Computed values

When MgAl2GeO6 (space group P-3m1) (-0.8% biaxial strain in the (0001) plane) is calculated with rev-vdW-DF2, the energy relative to the unstrained cell is 1.755 meV/atom and the mean in-plane stress, positive in tension is -3.072 GPa.
When cinnabar-type CdTe (+3% shear strain between [11-20] and [1-100]) is calculated with SevenNet-0+D3(BJ) (machine-learned potential), the energy relative to the unstrained cell is 1.054 meV/atom and the shear stress is 0.366 GPa.
We ran PBEsol on Hg4ZnSeTe4 (space group I-4m2) (-2% biaxial strain in the (001) plane) and found that its energy relative to the unstrained cell is 3.647 meV/atom and its mean in-plane stress, positive in tension is -0.897 GPa.
We ran MACE-MPA-0 (machine-learned potential) on TaVSi6C8 (space group Pm) (-1.5% uniaxial strain along [100]) and found that its energy relative to the unstrained cell is 2.348 meV/atom and its uniaxial stress, positive in tension is -4.472 GPa.